ordered HgS0.5Te0.5 [R3m, No. 160] by GGA-PBEsol (remark: without LO-TO splitting) -> highest phonon wavenumber at q = 0 (without LO–TO splitting) 239 cm⁻¹
ordered Ga0.5Al0.5P0.5As0.5 [P3m1, No. 156], +0.5% equibiaxial strain in (0001) by GGA-PBEsol (remark: without LO-TO splitting) -> highest phonon wavenumber at q = 0 (without LO–TO splitting) 424 cm⁻¹
tetragonal WO3 [P4/nmm, No. 129], uniaxial strain ε = +0.75% along [001] by PET-OMat-S (machine-learned potential) (remark: without LO-TO splitting) -> highest phonon wavenumber at q = 0 (without LO–TO splitting) 989 cm⁻¹
ordered In0.25Ga0.75Sb [R3m, No. 160], external pressure of 8 GPa by PET-OMat-S (machine-learned potential) (remark: without LO-TO splitting) -> highest phonon wavenumber at q = 0 (without LO–TO splitting) 242 cm⁻¹